orthorhombic Al5BaCu2 [No. 71] / r2SCAN / ⟨V_Bader⟩(Ba) 25.2 Å^3 / ⟨V_Bader⟩(Cu) 26.5 Å^3 / ⟨V_Bader⟩(Al) 14.3 Å^3
Y5Rh4Si10 [P4/mbm] / r2SCAN / ⟨V_Bader⟩(Y) 14.7 Å^3 / ⟨V_Bader⟩(Rh) 20.7 Å^3 / ⟨V_Bader⟩(Si) 18.1 Å^3
monoclinic BiCl4K [No. 15] / r2SCAN+rVV10 / ⟨V_Bader⟩(K) 22.4 Å^3 / ⟨V_Bader⟩(Bi) 20.6 Å^3 / ⟨V_Bader⟩(Cl) 35.5 Å^3
orthorhombic LiO4ScTi [No. 74] / r2SCAN / ⟨V_Bader⟩(Li) 3.5 Å^3 / ⟨V_Bader⟩(Sc) 8.3 Å^3 / ⟨V_Bader⟩(Ti) 6.8 Å^3 / ⟨V_Bader⟩(O) 15.1 Å^3
cubic Cl3PdTl [No. 221] / r2SCAN / ⟨V_Bader⟩(Tl) 30.2 Å^3 / ⟨V_Bader⟩(Pd) 14.9 Å^3 / ⟨V_Bader⟩(Cl) 25.2 Å^3
monoclinic NSe5Ti4 [No. 12] / r2SCAN / ⟨V_Bader⟩(Ti) 9.6 Å^3 / ⟨V_Bader⟩(N) 13.4 Å^3 / ⟨V_Bader⟩(Se) 26.3 Å^3
orthorhombic Ca2GeNi2 [No. 43] / r2SCAN / ⟨V_Bader⟩(Ca) 14.3 Å^3 / ⟨V_Bader⟩(Ni) 20.8 Å^3 / ⟨V_Bader⟩(Ge) 25.0 Å^3
Pb2SnF8 [C2/m] / r2SCAN / ⟨V_Bader⟩(Pb) 21.4 Å^3 / ⟨V_Bader⟩(Sn) 9.3 Å^3 / ⟨V_Bader⟩(F) 16.1 Å^3
monoclinic Np2PuS6Tl2 [No. 12] / r2SCAN+rVV10 / ⟨V_Bader⟩(Tl) 32.0 Å^3 / ⟨V_Bader⟩(Np) 20.4 Å^3 / ⟨V_Bader⟩(Pu) 19.8 Å^3 / ⟨V_Bader⟩(S) 30.5 Å^3
ScPdZnGa [F-43m] / r2SCAN / ⟨V_Bader⟩(Sc) 10.6 Å^3 / ⟨V_Bader⟩(Pd) 20.9 Å^3 / ⟨V_Bader⟩(Zn) 15.8 Å^3 / ⟨V_Bader⟩(Ga) 16.3 Å^3
cubic NSc3Zn3 [No. 227] / r2SCAN / ⟨V_Bader⟩(Sc) 11.4 Å^3 / ⟨V_Bader⟩(Zn) 19.2 Å^3 / ⟨V_Bader⟩(N) 14.7 Å^3
monoclinic CaIn2Pd2 [No. 11] / r2SCAN / ⟨V_Bader⟩(Ca) 14.1 Å^3 / ⟨V_Bader⟩(Pd) 24.1 Å^3 / ⟨V_Bader⟩(In) 23.1 Å^3